Simulation summary

Crystal & Case & Theory & Remark & Result \\
\hline
aqueous cleavage of the Si-N bond of Si(OPO(OH)2)(OH)2-NHSiH3 (a cluster model of nitride in phosphoric acid) by water (helped by NH3) & 1 M etchant, 3 more waters treated explicitly, associative channel & ωB97M-V/C-PCM//B3LYP-D4 & this method missed its lab check & reactant-complex free energy at 25 °C, referenced to the free reactants -46.2 kJ mol⁻¹; free energy of TS1 (Si–O formation with H transfer) relative to the isolated reactants at 25 °C 16.6 kJ mol⁻¹; Gibbs free energy of the intermediate (adduct) relative to the separated reactants at 25 °C -37.6 kJ mol⁻¹; Gibbs energy of the Si–N cleavage transition state (TS2) at 25 °C measured from the reactants at infinite separation -38.3 kJ mol⁻¹; free energy of the product complex with respect to the isolated reactants at 25 °C -74.7 kJ mol⁻¹ \\
the aqueous cleavage of the Si-N bond of Si(CH3)2(NH2)-NHSiH3 (a cluster model of SiCN) by water (helped by NH3) & 3 further explicit waters, etchant at 1 mol/L, associative path & ωB97M-V/C-PCM//B3LYP-D4 & this method missed its lab check & reactant-complex free energy at 25 °C, referenced to the free reactants 32.3 kJ mol⁻¹; free energy of TS1 (Si–O formation with H transfer) relative to the isolated reactants at 25 °C 102.4 kJ mol⁻¹; Gibbs free energy of the intermediate (adduct) relative to the separated reactants at 25 °C 21.7 kJ mol⁻¹; free energy at 25 °C of the transition state TS2 for Si–N cleavage with 2-fold H transfer relative to the reactants at infinite separation 67.4 kJ mol⁻¹; free energy of the product complex with respect to the isolated reactants at 25 °C -1.9 kJ mol⁻¹ \\
the aqueous cleavage of the Sc-O bond of Sc(OH)2(H2O)-OSc(OH)2(H2O) (a cluster model of Sc2O3) by H3PO4 & 3 further explicit waters, etchant at 1 mol/L, a path on which the metal first binds the new group & ωB97M-V/SMD//B3LYP-D4 & this method missed its lab check; a structure keeps a stray imaginary mode; includes the metal's uptake of water; the metal may hold too few waters; forms with a further bridge, which can be much lower, were left out & reactant-complex free energy at 25 °C, referenced to the free reactants -118.4 kJ mol⁻¹ \\
Si–Si bond rupture on H₂O attack in aqueous medium (silicon represented by the cluster Si(SiH3)(OH)2–SiH3) & no further explicit waters, etchant at 1 mol/L, direct path with no adduct & DLPNO-CCSD(T)/CBS//B3LYP-D4 plus ωB97M-V/SMD solvation & this method missed its lab check & reactant-complex free energy at 25 °C, referenced to the free reactants 6.9 kJ mol⁻¹; G_rel(TS) referenced to separated reactants, Si-O bond making, Si-Si bond breaking plus H transfer, 25 °C 148.3 kJ mol⁻¹; free energy of the product complex with respect to the isolated reactants at 25 °C -95.0 kJ mol⁻¹ \\